Simulation summary

| compound | system | theory | remark | result |
|---|---|---|---|---|
| unmodified iridium (111) | ordered monolayer of the sulfonic acid C12H26O3S (R-SO3H → RSO3* + ½ H2, R = dodecyl), 5.24 × 10¹⁴ molecules/cm², 1 per cell | rev-vdW-DF2 | not checked against measurements | work function of the uncoated surface 5.79 eV |
| monoclinic ZrO2 | substitutional Bi impurity at the Zr site (BiZr), charge 0, spin 1/2, about C1 symmetry, nucleus: Zr with 7 O at 2.05 to 2.28 Å, 3.95 Å from the atom with the most spin | DD-PBE0 on HSE06 geometries | this charge is never the stable one; the isotropic part lacks core polarization | axial ⁹¹Zr hyperfine coupling b (A∥ = a + 2b) -1.33 MHz |
| hafnon (HfSiO4) | vacancy–Si defect pair (VO–SiHf), charge -1, spin 1/2, about C1 symmetry, nucleus: Hf with 7 O at 2.06 to 2.32 Å, 3.92 Å from the atom with the most spin | PBEsol on HSE06 geometries | - | net spin on the atom (in its Voronoi cell) 0.015 electrons |
| additional lanthanum atom in the amorphous Cu50Ta50 matrix | atom relaxed after insertion at the largest voids, unweighted mean over sites | DFT (r2SCAN) | a learned potential made the glass | Bader charge of La (at rest) 0.98 e; Bader volume of La (at rest) 19.6 Å³; magnetic moment of La (at rest) 0 μB; distance from La to its nearest atom (at rest) 2.69 Å |